Calculations on the Sn_i⁰ defect in Sn4S7Se in Pm (24-atom supercell, referenced to the pure elements) with PET-OMat-S+D3(BJ) (machine-learned potential) yield a defect formation enthalpy ΔHf of 0.42 eV.
With LDA, we obtain for the Vac_Si⁰ defect (site 2 of 5) in Ti8Si7Ge in P2/m (32-atom supercell, referenced to the pure elements) (remark: doubtful: it includes the strain energy of another functional's geometry) a defect formation enthalpy ΔHf of 2.18 eV.
Calculations on the Vac_B⁰ defect (site 1 of 4) in Ti3NbB4 in Pm (biaxially strained by -2.4% in the (010) plane (ordered-cell indices), supercell of 32 atoms, chemical potentials of the pure elements) with AM05 (remark: doubtful: it includes the strain energy of another functional's geometry) yield a defect formation enthalpy ΔHf of 3.43 eV.
With PET-OMAD-S (machine-learned potential), we obtain for the Hf_Si⁰ defect (site 2 of 3) in HfWSn2Si4O16 in P-4m2 (24-atom supercell, referenced to the pure elements) a defect formation enthalpy ΔHf of -0.36 eV.
Calculations on the Zr_i⁰ defect in HfZr3O8 in Pmm2 (24-atom supercell, referenced to the pure elements) with r2SCAN yield a defect formation enthalpy ΔHf of 3.21 eV.
With PBE, we obtain for a neutral N vacancy (site 5 of 6) in InGa5N6 in P3m1 (36-atom cell, from the pure elements) a defect formation enthalpy ΔHf of 2.87 eV.
Calculations on the Vac_F⁰ defect (4-fold site) in neighborite (sodium magnesium fluoride) (40-atom supercell, referenced to the pure elements) with PBEsol yield a defect formation enthalpy ΔHf of 6.66 eV.
Calculations on a neutral Ga vacancy in In2GaAlO4 in P-3m1 (32-atom cell, from the pure elements) with MACE-MPA-0 (machine-learned potential) yield a defect formation enthalpy ΔHf of 5.94 eV.
With vdW-DF-cx, we obtain for the Ga_In⁰ defect (next to 3 As and 1 P) in In3GaPAs3 in Pmm2 (32-atom supercell, referenced to the pure elements) (remark: doubtful: it includes the strain energy of another functional's geometry) a defect formation enthalpy ΔHf of -0.37 eV.
Calculations on a neutral Br vacancy (site 2 of 2) in Ru2Cl3Br3 in Amm2 (32-atom cell, from the pure elements) with rVV10 yield a defect formation enthalpy ΔHf of 2.40 eV.
With MACE-MPA-0 (machine-learned potential), we obtain for the Al_i⁰ defect in Al4PAs3 in Amm2 (64-atom supercell, referenced to the pure elements) a defect formation enthalpy ΔHf of 1.64 eV.
With PET-OMAD-S (machine-learned potential), we obtain for the Vac_Al⁰ defect in MoAlB MAB phase (30-atom supercell, referenced to the pure elements) a defect formation enthalpy ΔHf of 1.31 eV.
With LDA, we obtain for the Vac_Ti⁰ defect in B11 TiCu (32-site supercell, μ_Ti at the Ti-rich limit) (remark: doubtful: it includes the strain energy of another functional's geometry) a defect formation enthalpy ΔHf of 3.41 eV.
Calculations on the Vac_Se⁰ defect (site 2 of 2) in Cd3S2Se in Cm (36-atom supercell, referenced to the pure elements) with WC (remark: doubtful: it includes the strain energy of another functional's geometry) yield a defect formation enthalpy ΔHf of 2.45 eV.
With PBE+D3(BJ), we obtain for a neutral Bi-on-Sb antisite in BiSbSe2Te in R3m (35-atom cell, from the pure elements) a defect formation enthalpy ΔHf of -0.31 eV.
With PBE, we obtain for a neutral Sb-on-Al antisite (next to 3 As and 1 Sb) in Al2AsSb in R3m (28-atom cell, from the pure elements) a defect formation enthalpy ΔHf of 1.65 eV.